Calculated properties

crystal, system, method, remark, nuclear quadrupole coupling constant C_Q of ¹⁷O [MHz], electric-field-gradient (EFG) asymmetry η
amorphous InGaZnO4 of low density (4.75 g/cm³), "O atom (bonded to 1 In, 1 Ga and 2 Zn at 1.89 to 2.29 Å), defect-free, quenched sample 7", DFT (r2SCAN), "such values missed their lab check; a learned potential made the glass; the sign means little, as η is near 1", 1.69, 0.97